Task: estimate the PBEsol+SOC result for CuSiO3 (space group Pmma, No. 51) (under biaxial strain of +1% in the (001) plane, other dimensions fixed) (remark: not the ground state).
Answer: magnetization M 0.20 μB per atom

Q: What does GW (G₀W₀@r²SCAN) give for BAl3P2As2 (space group Pmm2, No. 25)?
A: The computed energy gap is 1.57 eV.